Simulation summary

monoclinic Cd$_6$SeS$_3$Te$_2$ [C2, no. 5], under +2.4% shear between [100] and [010] / DFT-r2SCAN / lowest optical phonon at the zone centre (negative if imaginary): 36.77 cm⁻¹
ZrTiMoCu [F-43m] / PET-MAD-S 1.6 (machine-learned potential) (remark: without LO-TO splitting) / top optical phonon: 234 cm⁻¹
LiHF2 [R-3m] / HSE06+BSE / binding energy of the lowest direct exciton: 2.393 eV / energy of the lowest bright exciton: 8.826 eV / refractive index at 589 nm with excitons: 1.430 [measured: refractive index 1.319 (at 589 nm, middle principal value)]
monoclinic MoWPt$_{10}$ [C2/m, no. 12] / EAM (force field) / volume: 15 Å³ per atom